## NaLu2NbO6 (P21/c)
PBEsol results
mean high-frequency relative permittivity: 4.553
n_avg (long-wavelength limit, mean over directions): 2.134

## NaGeP (P63mc)
HLE16 results
mean high-frequency relative permittivity: 7.792
n_avg (long-wavelength limit, mean over directions): 2.792

## ZnInPTe (R3m)
N12 results
remark: doubtful
mean high-frequency relative permittivity: 9.966
n_avg (long-wavelength limit, mean over directions): 3.157

## CsK2Au3Sb2 (R-3m)
PBEsol results
remark: doubtful
mean high-frequency relative permittivity: 10.78
n_avg (long-wavelength limit, mean over directions): 3.284

## GaInO3 (R3m)
PBEsol results
remark: doubtful
mean high-frequency relative permittivity: 5.875
n_avg (long-wavelength limit, mean over directions): 2.424

## Na4HgP2 (R-3m), +1.5% uniaxial strain along [0001], other dimensions held
PBEsol results
remark: doubtful
mean high-frequency relative permittivity: 6.077
n_avg (long-wavelength limit, mean over directions): 2.465

## Li6UO6 (R-3m)
PBEsol results
mean high-frequency relative permittivity: 3.211
n_avg (long-wavelength limit, mean over directions): 1.792
signed birefringence (n_ε − n_ω): -0.067
frequency of the lowest Γ-point optical mode (negative values denote imaginary frequencies): 37.78 cm-1

## Li3ReO4 (Imm2)
PBEsol results
remark: doubtful
mean high-frequency relative permittivity: 4.192
n_avg (long-wavelength limit, mean over directions): 2.047

## SrGe2Te3 (P-3m1)
PBEsol results
remark: doubtful
mean high-frequency relative permittivity: 20.40
n_avg (long-wavelength limit, mean over directions): 4.516

## Ba2Ag2ZnO2S2 (I4/mmm)
PBEsol results
remark: doubtful
mean high-frequency relative permittivity: 7.068
n_avg (long-wavelength limit, mean over directions): 2.659

## Mg2CdZnO4 (P3m1), -1.2% equibiaxial strain in (0001)
PBEsol results
remark: doubtful
mean high-frequency relative permittivity: 4.489
n_avg (long-wavelength limit, mean over directions): 2.119

## Ca4PdS6 (R-3c)
PBEsol results
remark: doubtful
mean high-frequency relative permittivity: 12.94
n_avg (long-wavelength limit, mean over directions): 3.598

## KSrSb (P4/nmm)
PBEsol results
remark: doubtful
mean high-frequency relative permittivity: 6.286
n_avg (long-wavelength limit, mean over directions): 2.507

## GaAlAs2 (P-4m2), +3.6% [100]/[001] shear strain
PBEsol results
remark: doubtful
mean high-frequency relative permittivity: 11.47
n_avg (long-wavelength limit, mean over directions): 3.387

## higher manganese silicide Mn4Si7, uniaxial [001] strain of +1.6%, laterally clamped
r2SCAN results
remark: doubtful
mean high-frequency relative permittivity: 25.88
n_avg (long-wavelength limit, mean over directions): 5.087

## NaScAsH (P63mc)
EV93 results
mean high-frequency relative permittivity: 7.947
n_avg (long-wavelength limit, mean over directions): 2.819

## In4P3As (R3m)
r2SCAN results
remark: doubtful
mean high-frequency relative permittivity: 10.37
n_avg (long-wavelength limit, mean over directions): 3.220

## CuAlF4 (P-43m), at 4 GPa
PBEsol results
remark: doubtful
mean high-frequency relative permittivity: 2.548
n_avg (long-wavelength limit, mean over directions): 1.596

## AgAuSnO2 (C2/c)
PBEsol results
remark: doubtful
mean high-frequency relative permittivity: 10.35
n_avg (long-wavelength limit, mean over directions): 3.216

## CsMg3CdP3 (Pmm2)
EV93 results
mean high-frequency relative permittivity: 6.498
n_avg (long-wavelength limit, mean over directions): 2.549

## MgAgCl3 (P-31m)
AK13 results
mean high-frequency relative permittivity: 2.797
n_avg (long-wavelength limit, mean over directions): 1.672
signed birefringence (n_ε − n_ω): -0.061

## hexagonal SrNiO3 (P63/mmc)
LDA results
remark: doubtful
mean high-frequency relative permittivity: 6.486
n_avg (long-wavelength limit, mean over directions): 2.547

## Cs2Na2HgSb2 (R-3m)
HLE16 results
mean high-frequency relative permittivity: 4.439
n_avg (long-wavelength limit, mean over directions): 2.107

## aluminium antimonide (AlSb) (F-43m)
PBEsol+D3(BJ) results
mean high-frequency relative permittivity: 12.03
n_avg (long-wavelength limit, mean over directions): 3.468
signed birefringence (n_ε − n_ω): 0.000
experimental value: electronic permittivity 10 (cubic), refractive index 3.2 (298 K)